Simulation summary

Hf$_5$Bi$_4$ (001) in I4/m, thickness t = 7.6 Å; BEEF-vdW; density of states within about 0.2 eV of the Fermi level 0.896 states/eV per atom
W$_3$MoC$_4$ (100) in Imm2, thickness t = 7.2 Å; r2SCAN+SOC (remark: doubtful); density of states within about 0.2 eV of the Fermi level 0.348 states/eV per atom
SrCa$_3$Zn (010) in Cm, thickness t = 6.2 Å; AM05; density of states within about 0.2 eV of the Fermi level 1.029 states/eV per atom
V$_2$Ni$_3$ (001) in Cmcm, thickness t = 8.2 Å; DFT (r2SCAN); density of states within about 0.2 eV of the Fermi level 0.944 states/eV per atom; spin polarisation near the Fermi level 28.34 %; largest spin moment on one atom 1.510 μB
Y3Co2, (0001) film, about 12 Å thick, with Er for the outermost Y; DFT (LDA); density of states within about 0.2 eV of the Fermi level 4.150 states/eV per atom; spin polarisation near the Fermi level -85.70 %; largest spin moment on one atom 2.393 μB
Ti$_4$CuBi$_2$ (100) in I4/mcm, thickness t = 10.5 Å; DFT (r2SCAN); density of states within about 0.2 eV of the Fermi level 1.204 states/eV per atom
CaMn$_2$NP, slab model of the (100) surface, about 7 Å thick, orientation given in the ordered crystal's axes, with zinc in place of the outermost manganese; DFT (r2SCAN); density of states within about 0.2 eV of the Fermi level 0.467 states/eV per atom; spin polarisation near the Fermi level 17.74 %; largest spin moment on one atom 2.328 μB
Mn$_3$Ga (10$\bar{1}$0) in P6$_3$/mmc, thickness t = 13.2 Å; DFT (PBEsol) (remark: not the ground state; doubtful); density of states within about 0.2 eV of the Fermi level 1.050 states/eV per atom; spin polarisation near the Fermi level -9.20 %; largest spin moment on one atom 2.532 μB
MgScZr$_2$ (110) in P4mm, thickness t = 11.1 Å; MVS; density of states within about 0.2 eV of the Fermi level 1.343 states/eV per atom
Mg$_4$IrPtAl$_2$ (11$\bar{2}$0) in P$\bar{6}$m2, thickness t = 10.8 Å; DFT (r2SCAN); density of states within about 0.2 eV of the Fermi level 0.507 states/eV per atom
Ni2InSn2 in Pmmn, (100) surface, 8.8 Å film; DFT (PBEsol); density of states within about 0.2 eV of the Fermi level 0.456 states/eV per atom
Mg$_4$Au$_2$Sn (0001) in R$\bar{3}$m, thickness t = 7.7 Å; hybrid DFT (HSE06); density of states within about 0.2 eV of the Fermi level 0.248 states/eV per atom